DFT results

HSE06 on r2SCAN geometries run on amorphous InGaZnO4 (cooled at 3 K/ps), O atom (bonded to 3 Ga; 2.72 Å from the defect) at interstitial H (charge +1; as a hydroxyl; nearest metals In at 2.3 Å, Zn at 2.4 Å, Zn at 2.4 Å, Ga at 2.7 Å and In at 2.8 Å) (remark: such values missed their lab check; a learned potential made the glass; includes a lasting rearrangement of the glass) finished: ¹⁷O quadrupolar coupling constant C_Q = 5.31 MHz